First-principles data

pyrite-type iridium oxide, phosphorus on the oxygen site (PO), 6.25% P; DFT (LDA); density of states within about 0.4 eV of the Fermi level 0.592 states/eV per atom
Ti7NbN8 in C2/m; optB88-vdW; density of states within about 0.4 eV of the Fermi level 0.407 states/eV per atom
W2MoGeSi5 in Fmm2, neutral germanium-on-tungsten antisite defect (GeW), 27-atom cell; DFT (LDA); density of states within about 0.4 eV of the Fermi level 0.247 states/eV per atom
PdSe2 (palladium diselenide) in Pa-3; DFT-PBE; density of states within about 0.4 eV of the Fermi level 0.563 states/eV per atom
Mg2AuZnSn2 in R3m, manganese on the magnesium site (MnMg) (4-fold site), 1 in 8; DFT-PBEsol; density of states within about 0.4 eV of the Fermi level 0.290 states/eV per atom; spin polarisation near the Fermi level 10.18 %; net spin moment of the cell 3.76 μB; largest spin moment on one atom 3.840 μB
ordered Sn0.75Ge1.25SiC in Cm; DFT (LDA); density of states within about 0.4 eV of the Fermi level 0.292 states/eV per atom
CrB-type calcium monosilicide, gallium on the silicon site (GaSi), 6.25% Ga; DFT-PBE; density of states within about 0.4 eV of the Fermi level 0.403 states/eV per atom
CaFeOS in P63mc, neutral missing calcium atom (VCa), 32-atom cell; DFT-PBEsol (remark: not the ground state); density of states within about 0.4 eV of the Fermi level 0.628 states/eV per atom; spin polarisation near the Fermi level -59.23 %; net spin moment of the cell 32.95 μB; largest spin moment on one atom 2.939 μB
PdIn4 in Ccce; DFT (LDA); density of states within about 0.4 eV of the Fermi level 0.493 states/eV per atom
ordered PtSSe0.5Te0.5 in P3m1, neutral missing sulfur atom (VS) (site 2 of 2), 24-atom cell; r2SCAN+rVV10; density of states within about 0.4 eV of the Fermi level 0.284 states/eV per atom
Ge2Si3C3Sn2 in R3m, antimony on the tin site (SbSn) (3-fold site), 1 in 8; DFT (r2SCAN); density of states within about 0.4 eV of the Fermi level 0.119 states/eV per atom
tetragonal tungsten disilicide, molybdenum on the tungsten site (MoW), 1 in 9; DFT-PBEsol; density of states within about 0.4 eV of the Fermi level 0.128 states/eV per atom